N dangling bond (backed by two Si) with S in place of the N near the interface of nitrided SiO2 on Si(001), distance from interface 2 into the amorphous SiO2: 2.0 Å by HSE06 hybrid DFT (remark: one site in one model; not checked against measurements) => passivation reaction energy (negative if exothermic) exchanging atoms with orthorhombic S8 and N2 molecules (Fermi level at mid-gap of Si) -0.76 eV